Calculated properties

Crystal, Symmetry, System, Method, Remark, Result
rhombohedral RbK4CuAs2, R-3m, -, HLE16, doubtful, direction-averaged hole mass mh (harmonic mean) 1.661 m_0
C4Cl6, C2/m, -, TASK, -, direction-averaged hole mass mh (harmonic mean) 2.366 m_0
rhombohedral SiCl3, R-3, "-2.4% biaxial strain in the (0001) plane, other dimensions held", optB88-vdW, -, direction-averaged hole mass mh (harmonic mean) 2.027 m_0; strain energy Es 4.265 meV per atom; ⟨σ∥⟩ (tension positive) -1.148 GPa
C2H8ClN5O, P-1, -4.5% uniaxial strain along [001], optB86b-vdW, doubtful, direction-averaged hole mass mh (harmonic mean) 5.332 m_0
trigonal Be3Cd3SeTe5, P3m1, on the lattice of Be3Zn3SeTe5, r2SCAN, -, direction-averaged hole mass mh (harmonic mean) 0.421 m_0
Pb3MgS4, P4/mmm, +3% biaxial strain in the (001) plane, optB86b-vdW, -, direction-averaged hole mass mh (harmonic mean) 0.148 m_0
C-type Lu2Si2O7, -, -, PBEsol, -, direction-averaged hole mass mh (harmonic mean) 2.731 m_0
BaNiO2, Cmcm, -, r2SCAN, doubtful, direction-averaged hole mass mh (harmonic mean) 1.273 m_0
monoclinic Ba2Bi2O7, C2/m, -, vdW-DF-cx, doubtful, direction-averaged hole mass mh (harmonic mean) 2.080 m_0
COTe, R3m, -, optB88-vdW, -, direction-averaged hole mass mh (harmonic mean) 1.486 m_0
orthorhombic C8H6Br2N2, Pca21, -, r2SCAN+rVV10, -, direction-averaged hole mass mh (harmonic mean) 1.615 m_0
monoclinic H4MnO2Cl2, C2/m, -3% uniaxial strain along [001], PBEsol, not the ground state, direction-averaged hole mass mh (harmonic mean) 1.805 m_0; maximum site-projected spin moment 4.450 Bohr magnetons; strain energy Es 1.446 meV per atom; axial stress under uniaxial loading (tensile positive) -1.044 GPa
rhombohedral Al7As4Sb3, R3, -, LDA, -, direction-averaged hole mass mh (harmonic mean) 0.213 m_0
TaNbN2, Imm2, "-3% biaxial strain in the (001) plane, other dimensions held", vdW-DF2, doubtful, direction-averaged hole mass mh (harmonic mean) 0.832 m_0
tetragonal Zr2Pd2InAs, I-42d, -, r2SCAN, -, direction-averaged hole mass mh (harmonic mean) 0.645 m_0; G_Hill 53.06 GPa; Young's modulus (Voigt–Reuss–Hill average) 140.1 GPa; elastic stiffness constant C11 186.4 GPa; elastic stiffness constant C12 99.43 GPa
rhombohedral Al7P2As3Sb2, R3m, -, PBEsol, -, direction-averaged hole mass mh (harmonic mean) 0.270 m_0
monoclinic LiAlSiGeO6, P2, +0.5% biaxial strain in the (010) plane, r2SCAN, -, direction-averaged hole mass mh (harmonic mean) 2.475 m_0; strain energy Es 0.196 meV per atom; ⟨σ∥⟩ (tension positive) 0.586 GPa
trigonal SrB2F8, P-3m1, -, r2SCAN+rVV10, doubtful, direction-averaged hole mass mh (harmonic mean) 5.967 m_0
C8H9NOS, P-1, at 1.5 GPa, GAM, -, direction-averaged hole mass mh (harmonic mean) 2.567 m_0
monoclinic SrAl2O4, P21/m, -, r2SCAN, doubtful, direction-averaged hole mass mh (harmonic mean) 1.054 m_0
NaCl3, R-3m, -1% uniaxial strain along [1-100], PBEsol, doubtful, direction-averaged hole mass mh (harmonic mean) 2.299 m_0
tetragonal GaAl4As2Sb3, I-4m2, -, r2SCAN+D4, -, direction-averaged hole mass mh (harmonic mean) 0.204 m_0
monoclinic C6Cl2N2S4, P21/c, -, r2SCAN+D3(BJ), doubtful, direction-averaged hole mass mh (harmonic mean) 3.460 m_0
C3H12AlN, R3m, +2.4% biaxial strain in the (11-20) plane, r2SCAN+D3(BJ), doubtful, direction-averaged hole mass mh (harmonic mean) 3.364 m_0
orthorhombic GaAl4As4Sb, Imm2, -, r2SCAN, -, direction-averaged hole mass mh (harmonic mean) 0.247 m_0
Ga2AlB2N5, R3m, at 9 GPa, r2SCAN, -, direction-averaged hole mass mh (harmonic mean) 0.733 m_0
orthorhombic CdHg2SSe2, Imm2, -, TASK, -, direction-averaged hole mass mh (harmonic mean) 0.181 m_0
cubic perovskite KMnCl3, -, -1% biaxial strain in the (111) plane, r2SCAN+rVV10, doubtful, direction-averaged hole mass mh (harmonic mean) 1.226 m_0
monoclinic Ge8Cd2SeS5Te4, Cm, -, PBEsol, -, direction-averaged hole mass mh (harmonic mean) 0.647 m_0
orthorhombic PbCd3SeTe3, Pmm2, +0.5% biaxial strain in the (001) plane, HLE17, doubtful, direction-averaged hole mass mh (harmonic mean) 1.155 m_0
tetragonal Na2MgH4, I4/mmm, -, PBEsol, doubtful, direction-averaged hole mass mh (harmonic mean) 0.964 m_0; elastic stiffness constant C11 61.77 GPa; Poisson's ratio (Voigt–Reuss–Hill average) 0.201; polycrystalline transverse sound velocity 4.045 km/s; θD from the mean sound velocity 576.4 K
orthorhombic KNbO3, Amm2, at 7.5 GPa, mTASK, doubtful, direction-averaged hole mass mh (harmonic mean) 1.467 m_0